O vacancy with added OH near the interface of SiO2 on Si0.75Ge0.25(001) strained to Si, d_int = 0.3 Å (in Si0.75Ge0.25, from interface #1) | hybrid DFT (HSE06) (remark: one site in one model; a lower structure may be missing; not checked against measurements) | reaction energy for passivation exchanging atoms with gas-phase H2 and O2, Fermi level at mid-gap of Si0.75Ge0.25, exothermic negative: -3.72 eV | ΔEr of passivation by H2O releasing 1/2 H2 (ΔEr < 0 exothermic), EF = midgap of Si0.75Ge0.25: -1.10 eV
ZrO2 on SiO2/Si(001), Si atom (bonded to 3 Si at 2.33 to 2.42 Å; 0.0 Å from the defect's centre; 0.7 Å into the Si from the Si/SiO2 interface at the channel's lower face) at a Si dangling bond (backed by three Si) (charge 0; spin moment 1 μB; 0.7 Å into the Si from the Si/SiO2 interface at the channel's lower face) in a stack | hybrid DFT (HSE06) (remark: one small model of the interface) | IAO partial charge on Si in the ground state: -0.05 e
polar orthorhombic (Pca21) ZrO2 with Sr on 6.25% of the cation sites and Ta on 12.5% of the cation sites, stress-free, one quasi-random Zr26Ta4Sr2O64 cell, uniform polarization reversal with oxygen crossing the cation planes, through Pbcm | DFT (r2SCAN) (remark: the same calculation in r2SCAN+rVV10 missed its lab check; real films switch at far lower fields) | intrinsic coercive field for forward switching, from the steepest slope of the energy path: 13.4 MV/cm | intrinsic coercive field for backward switching, from the steepest slope of the energy path: 14.6 MV/cm
clean Ti(0001), surface Ti atom (bonded to H and 9 Ti, and to C of the adsorbate; 0.1 Å above the adsorbate-free surface's top heavy atom) beside reacted SiMe3(NMe2) (split into C5H14NSi (on Ti) and H (on Ti)), coverage 0.84 × 10¹⁴ cm⁻² | RPBE ΔSCF on r2SCAN+rVV10 geometries (remark: its lab check passed, but had no case like this; other products may be lower) | binding energy of the Ti 2p3/2 photoemission line (zero at the Fermi level, calibrated using one measured line): 453.79 eV | EB(Ti 2p3/2) − EB(substrate Ti 2p3/2): 0.05 eV
InGaZnO4 (space group R3m) doped with 1.4×10²¹ cm⁻³ Sc on 11.1% of the Zn sites, crystalline, Ga and Zn in distinct layers, ordered neutral dopants, lattice constants fixed at pristine r2SCAN values, SOC neglected | TASK on r2SCAN geometries (remark: not checked against measurements) | Fermi level position above the CBM (pristine host, same electron density, compensating jellium): 1.262 eV
the reaction CH4* → CH3* + H* on Al-terminated γ-TiAl(110) precovered with 10.2 CH3 per nm², 1.37 nm² cell | r2SCAN+rVV10//rev-vdW-DF2 (remark: the same calculation in rev-vdW-DF2 missed its lab check on clean surfaces' barriers; the surface itself rearranges; the layer rearranges into a lower form than its reference; the layer has a lower arrangement that the search missed; counts from the reactant's rearranged layer; may include a further rebuilding of the surface; the slab's lower magnetic state isn't used) | activation energy (Ea) relative to the adsorbed reactant state: 2.19 eV
MoO2Cl2/GaAs(110)-(OH,H) with one OH on every top Ga and one H on every top As, coverage 0.74 × 10¹⁴ cm⁻², molecular state | rev-vdW-DF2//r2SCAN+rVV10 (remark: not checked against measurements; the surface is metastable, as it has a lower form; at best metastable, as a reacted form is lower in r2SCAN+rVV10) | Ead (negative values indicate attraction to the surface): -1.10 eV
hydroxylated α-Al2O3(0001) (15.3 bridging OH/nm²), band of the rock of CH2 bonded to C and Ru (mixed with the twist of CH2 bonded to C and Ru; the 2nd highest in wavenumber of 3 such; one mode per cell) at the reacting site after the step Ru(dmbd)(CO)3 → Ru(dmbd)(CO)2* + CO (dmbd = 2,3-dimethylbutadiene), 1.4 nm² per periodic cell | DFT (PBEsol) (remark: such values missed their lab check in r2SCAN+rVV10; the product may have lower forms) | harmonic normal-mode frequency: 791 cm^-1
InAlP2 [P-4m2], platinum substitutional on aluminum | DFT (r2SCAN) (remark: this charge state isn't settled) | platinum Bader net charge at a total defect charge of +1: -0.22 e | platinum Bader net charge at a total defect charge of -1: -0.29 e
O vacancy in the near-interface region of amorphous HfO2 on a single WSe2 layer, site in the amorphous HfO2 film, 3.2 Å off interface 1, CN = 3 (Hf) | TASK (remark: one site in one model; one charge is only metastable; a nearby site is lower; a lower state of another sort isn't counted; the defect moves or rebonds away from this site; a lower structure may be missing; the same calculation in HSE06 missed its lab check) | ε(+2/+1) − E_VBM (monolayer WSe2): 1.51 eV
amorphous HfO2 on amorphous InGa3Zn2O8, Ga vacancy with added 2 H (charge +2; spin moment 1 μB; 2.3 Å into the amorphous InGa3Zn2O8 from the interface; nearest its centre are In at 1.5 Å, O at 1.7 Å and O at 1.9 Å) in a stack | PBEsol on HSE06 geometries (remark: atoms' shifts narrowly missed their lab check; one small model of the interface; includes a wider rearrangement of the stack; an unsure alignment; atoms move off their sites; the passivant doesn't stay bonded at the defect) | initial-state In 3d BE with the defect minus that without it, for one atom 1.5 Å from the defect center: 0.14 eV | initial-state O 1s BE with the defect minus that without it, for one atom 1.7 Å from the defect center: 0.43 eV | initial-state O 1s BE with the defect minus that without it, for one atom 1.9 Å from the defect center: -0.45 eV | initial-state Hf 4f BE with the defect minus that without it, for one atom 2.7 Å from the defect center: 0.21 eV | initial-state O 1s BE with the defect minus that without it, for one atom 2.7 Å from the defect center: 1.46 eV | defect-induced O 1s core-level binding energy shift (initial-state approximation, single atom at 2.9 Å from the defect centre, lower-valued of 2 groups there): -0.48 eV
gas-phase reaction Hf(N(CH3)2)4 + CH3OH → Hf(N(CH3)2)3(CH3O) + HN(CH3)2 | ωB97M-V//ωB97X-D3(BJ) (remark: this method missed its lab check on activation energies) | enthalpy of activation at 298 K (singlet pathway, from separated reactants): -42.3 kJ/mol
melt-quenched amorphous InGaZnO4 (quench rate 270 K/ps), metal atom (of those within 4 Å) whose 1s level changes most at interstitial H (charge +1) | LAK ΔSCF on r2SCAN geometries (remark: not checked against measurements; a learned potential made the glass; without the cell's charged background, about 0.2 eV higher per unit of positive charge; some sites include a lasting rearrangement of the glass) | minimum Zn 2p core-level shift (CLS) across 13 Zn sites, referenced to the mean Zn binding energy in the defect-free film: -0.08 eV | highest Zn 2p core-level shift among 13 Zn sites, relative to the mean Zn 2p binding energy of the defect-free film: 1.10 eV | mean Zn 2p core-level binding-energy shift over the 8 sites bonded to 4 O (relative to the Zn mean in the defect-free film): 0.29 eV
A-type La2O3, complex formed by an oxygen-site vacancy and a hafnium substitutional on lanthanum, charge -2, spin 3/2, on the O site with 4 La at a mean 2.39 Å, about C3v symmetry, nucleus: La with 7 O at 2.36 to 2.80 Å, 3.69 Å from the atom with the most spin | r2SCAN on HSE06 geometries (remark: hardly checked against measurements for such a metal; the ground state is unsure; the orbital term is left out, and may be large; the isotropic part lacks core polarization) | ¹³⁹La isotropic hyperfine coupling constant: 58.9 MHz | anisotropic ¹³⁹La hyperfine coupling constant b (A∥ = a + 2b): 6.48 MHz
thermal ALD of Ni on Ni(111) from Ni(Me-amd)2, then HCOOH, doses: 10 Pa for 2 s then 100 Pa for 10 s, with 5 s purges, Me-amd: N,N'-dimethylacetamidinate | a mean-field microkinetic model on optB88-vdW//rev-vdW-DF2 (worse than guessing on published processes) (remark: this model missed its lab check; the model has no sink for the precursor's carbon, so any that stays limits growth) | ALD window start temperature (temperature scan 50 to 400 °C): 375 °C
the aqueous oxidation of the Si-Si bond of SiH3-SiH3 (a cluster model of silicon) by H2O2, 4 further explicit waters, etchant at 1 mol/L, multistep oxidation | r2SCAN-D4/SMD//B3LYP-D4 (remark: this method missed its lab check; the change with temperature is unreliable) | log₁₀(k_TST/s⁻¹) per bond (80 °C, [etchant] = 1 M): -0.9
the reaction HCOOH* → HCOO* + H* on Ru(0001) precovered with 1.3 (Cp) per nm², 1.59 nm² cell | harmonic transition-state theory on rev-vdW-DF2 (remark: this method missed its lab check on clean surfaces' barriers) | log10 of the rate constant of the forward reaction in s⁻¹ at 200 °C: 12.7 | log10 of the rate constant of the forward reaction in s⁻¹ at 300 °C: 12.8 | log10 of the rate constant of the forward reaction in s⁻¹ at 400 °C: 12.9 | common logarithm of the rate constant of the back reaction in s⁻¹ per site, at 300 °C and unit coverages: 1.9
β-Si3N4(0001) surface with 6.0 NH2/nm² and 6.0 NH/nm², reaction N-SiH2(NHtBu)* + N → N-SiH(NHtBu)* + NH (hydrogen abstraction by a radical; following N-H* + SiH2(NHtBu)2 → N-SiH2(NHtBu)* + tBuNH2; the grafted Si is bonded to one NH of the surface), A_cell = 1.50 nm² | r2SCAN+rVV10 | saddle-point distance R(N···H) of the bond formed in the reaction: 1.29 Å | saddle-point distance R(Si···H) of the bond broken in the reaction: 1.79 Å | TS imaginary frequency (lower bound): 1266 cm^-1
cubic zinc-blende BeO with 8.33% of the cations substituted by Zn, zero pressure, one Be44Zn4O48 SQS | DFT-LDA (remark: the same calculation in HSE06 missed its lab check) | theoretical bandgap (counting any defect levels): 5.55 eV
free-standing (112) slab of tetragonal (P42/nmc) HfO2 with 7 cation layers, pristine surface, indexed using lattice parameters 3.6, 3.6 and 5.2 Å | HSE06 on r2SCAN+rVV10 geometries (remark: not checked against measurements; the k-mesh can miss a band edge) | VBM depth below the mean vacuum level of the two faces: 7.37 eV | Eea averaged over the two sides: 1.90 eV
bilayer of GaSe-type In2SSe (S-In-In-Se from the bottom) on InSe in AbbA BaaB stacking, stacking notation starts at the bottom, capitals mark anions, common in-plane lattice imposed on the layers | HSE06-D3(BJ) on r2SCAN+rVV10 geometries (remark: not checked against measurements) | potential step (top vacuum minus bottom vacuum): 128.0 mV
cubic Y2O3 [Ia-3], N on O's site next to N on O's site, charge +1, spin 1/2, about C2 symmetry | r2SCAN on HSE06 geometries | total spin population on the N atoms: 0.88 electrons | total spin population on the O atoms: 0.03 electrons | total spin population on the Y atoms: 0.09 electrons
reaction AlH3(N(CH3)3)* → AlH3* + N(CH3)3* on Al-terminated θ-CuAl2(001) precovered with 0.5 iPr-amd per nm², 1.83 nm² cell, iPr-amd: N,N'-diisopropylacetamidinate | rev-vdW-DF2 (remark: this method missed its lab check on clean surfaces' barriers; only an estimate, as no saddle converged; the clean surface's cell may differ in width) | transition-state destabilisation relative to the clean surface, both energies referenced to the gas (positive = less stable): 0.01 eV
amorphous-phase Mo30Si45C25, quenched from the melt | r2SCAN on PBEsol geometries (remark: some light atoms bonded to each other; a learned potential made the glass) | g(EF): 0.35 states/(eV atom)
amorphous In-Ga-Zn-O (In:Ga:Zn = 5:1:3), Zn atom (bonded to 4 O; 2.97 Å from the defect) at interstitial H (charge +1; as a hydroxyl; nearest metals Zn at 2.3 Å, Zn at 2.4 Å, Zn at 2.6 Å, In at 2.8 Å and Zn at 3.0 Å) | LAK on r2SCAN geometries (remark: such values missed their lab check; a learned potential made the glass) | C_Q (e²qQ/h) of ⁶⁷Zn: 26.4 MHz
a bilayer of α-In2Se3-type Ga2Te3 (fourfold side up) on α-In2Se3-type Ga2Te3 (fourfold side down) midway between AbBcA BaCcB and AbBcA CbAaC stacking, sites lettered from the bottom, anions in capitals | HSE06-D3(BJ) on r2SCAN+rVV10 geometries (remark: not checked against measurements; a layer's own planes slip at some shifts, so it may keep its form only by symmetry; sensitive to the layer spacing, which this method didn't relax) | total energy relative to the AbBcA BaCcB stacking: 38.60 meV per unit cell
reaction Hf(cyclo[CCHCHCHCH])(NH)Cl* → Hf(cyclo[CCHCHCHCH])(NH)* + Cl* on Hf/N-terminated HfN(100) | harmonic transition-state theory on optB88-vdW//rev-vdW-DF2 (remark: the same calculation in rev-vdW-DF2 missed its lab check on barriers) | log10 of the rate constant of the forward reaction in s⁻¹ at 200 °C: 3.1 | log10 of the rate constant of the forward reaction in s⁻¹ at 300 °C: 4.8 | log10 of the rate constant of the forward reaction in s⁻¹ at 400 °C: 6.1 | common logarithm of the rate constant of the back reaction in s⁻¹ per site, at 300 °C and unit coverages: 8.4
GaN, complex formed by a cadmium substitutional on gallium and a boron substitutional on gallium, charge 0, spin 1/2, about C1 symmetry, nucleus: N with 1 B at 1.61 Å, 2 Ga at 2.03 to 2.04 Å and 1 Cd at 2.35 Å, with the most spin | hybrid DFT (HSE06) | spin-up minus spin-down p occupation in the atom's PAW sphere: 0.439 electrons
N2O adsorbed on the Rh(111) surface with 1.9 preadsorbed Cp ligands per nm², slab cell with a surface area of 1.57 nm² | optB88-vdW//rev-vdW-DF2 (remark: the same calculation in rev-vdW-DF2 missed its lab check on clean surfaces) | adsorption energy, with more negative values meaning stronger binding: -0.85 eV
4-atom Pd nanocluster on W(110) with O occupying threefold hollows in a (2×1) superstructure at 50% of a monolayer, not reacted with the substrate | RPBE (remark: the same calculation in r2SCAN+rVV10 missed its lab check; a larger cell may hold a lower, longer shape; rests on an intact structure that is metastable against reacting with the surface) | total energy difference, heaped or upright configuration minus flat-lying configuration: 1.13 eV
aqueous oxidation of the Si-H bond of SiH2(CH3)-H (a cluster model of hydrogen-rich SiC or SiCO) by H2O2, 3 additional explicit water molecules, 1 M etchant, single-step oxidation | LC-ωPBE-D3(BJ)/SMD//B3LYP-D4 (remark: this method missed its lab check) | complexation free energy at 25 °C (reactant complex minus separated reactants): 28.1 kJ/mol | transition-state free energy relative to infinitely separated reactants at 25 °C (Si–O and H–O bonds form as Si–H and O–O bonds break): 162.2 kJ/mol | Gibbs free energy change from the separated reactants to the product complex at 25 °C: -405.4 kJ/mol
Al on Si's site with added H near the interface of nitrided SiO2 on the polar faces of 4H-SiC, Si-face 4H-SiC(0001)/nitrided SiO2 interface 1, 0.5 Å on the 4H-SiC side | HISS (remark: one site in one model; a metastable level in HSE06; the same calculation in HSE06 missed its lab check) | -1/-2 CTL referenced to the 4H-SiC VBM: 2.31 eV